First-principles data

Q: What does MACE-MPA-0 (machine-learned potential) give for the Sn_Ge defect in Al3GePd4 (R3) (1 of 4 replaced)?
A: The substitution energy is 0.15 eV.

Task: estimate the DFT-PBEsol result for Ge substituting for Al (next to 1 As and 3 P) in Al2PAs (R3m) (under +4.5% of biaxial strain in the (0001) plane ({111} on the underlying cubic axes), 1 in 14).
Answer: substitution energy 1.61 eV

Task: estimate the DFT-r2SCAN result for Fe substituting for Ga in zinc-blende GaAs (F-43m) (1 in 16).
Answer: substitution energy 1.63 eV

Q: What does MACE-MPA-0 (machine-learned potential) give for the Cd_In defect in In (Im-3m) (1 of 32 replaced)?
A: The substitution energy is 0.09 eV.

Task: estimate the PET-OMat-S (machine-learned potential) result for the Cd_Na defect in Cu3NaSe4Ti (P-43m) (1 of 4 replaced).
Answer: substitution energy 2.07 eV

Task: estimate the MACE-MPA-0+D3(BJ) (machine-learned potential) result for the Ce_Si defect (site 1 of 2) in alpha-N4Si3 (1 of 12 replaced).
Answer: substitution energy 2.67 eV

Q: What does DFT-PBE give for the Hg_Al defect in ordered CuGa0.5Al0.5S2 (I-4) (1 of 4 replaced)?
A: The substitution energy is 2.88 eV.

Task: estimate the DFT-PBE result for the Sn_Ga defect in ordered In0.5Ga0.5Te (R-3m) (1 of 7 replaced).
Answer: substitution energy 0.06 eV

Task: estimate the MACE-MPA-0 (machine-learned potential) result for the C_N defect (next to 1 Ga, 2 Mg and 1 Sn) in GaMgN4ScSn (Pm) (ε_biaxial = +3.6%, strain plane (100) in the ordered-cell basis, doping level 1/16).
Answer: substitution energy 2.72 eV

Task: estimate the revPBE+D3(BJ) result for the Te_Se defect (next to 3 In) in ordered In0.75Ga0.25Se0.5S0.5 (R3m) (1 of 8 replaced) (remark: doubtful: it includes the strain energy of another functional's geometry).
Answer: substitution energy 0.69 eV

Q: What does MACE-MPA-0 (machine-learned potential) give for the Sn_In defect in Al2InP3 (Cm) (1 of 6 replaced)?
A: The substitution energy is 0.51 eV.

Task: estimate the PET-OMat-S (machine-learned potential) result for the P_S defect (next to 2 Zn) in ordered Mg0.5CdZn0.5SO (Amm2) (1 of 8 replaced).
Answer: substitution energy 1.97 eV

Task: estimate the DFT-PBEsol result for the Ta_Hf defect (site 1 of 2) in C5Hf4W (R-3m) (1 of 12 replaced).
Answer: substitution energy 0.65 eV

Q: What does DFT-PBE give for the S_N defect (site 3 of 8) in ordered Ge0.5Si2.5N4 (Pm) (1 of 16 replaced)?
A: The substitution energy is 4.58 eV.

Task: estimate the DFT-r2SCAN result for the Li_Cd defect in ordered Cd0.125Zn0.875S (P3m1) (1 of 4 replaced).
Answer: substitution energy -0.11 eV

Q: What does DFT (LDA) give for the Pb_Bi defect in Bi2GeTe4 (R-3m) (1 of 8 replaced) (remark: doubtful: it includes the strain energy of another functional's geometry)?
A: The substitution energy is 0.03 eV.